Task: estimate the MS0 result for a Na-on-Sr substitution in Sr$_{2}$MgRhO$_{6}$ [R$\bar{3}$] (1 out of 6) (remark: not the ground state).
Answer: density of states N(E) averaged over approximately E$_{F}$ ± 0.4 eV 0.339 states/eV per atom, spin polarization near the Fermi level -46.27 %, total spin moment per cell 9.999 μB and maximum atom-resolved spin moment 1.408 μB

Q: What does r²SCAN+SOC give for Li substituting for Zn in Y5Zn2Bi [I4/mcm] (1 in 8)?
A: The density of states N(E) averaged over approximately E$_{F}$ ± 0.4 eV is 0.826 states/eV per atom.

Q: What does hybrid DFT (HSE06) give for a neutral Al-on-Si antisite in La$_{3}$AuAl$_{3}$Si$_{2}$ [P31m] (27-atom host supercell, chemical potentials taken from the elemental phases) (remark: doubtful: it includes the strain energy of another functional's geometry)?
A: The defect formation enthalpy ΔH$_{f}$ is 0.48 eV.

Task: estimate the DFT (PBEsol) result for a neutral Y-on-In antisite in Y$_{4}$InSnC$_{2}$ [P$\bar{6}$m2] (32 atoms per supercell).
Answer: density of states N(E) averaged over approximately E$_{F}$ ± 0.4 eV 0.549 states/eV per atom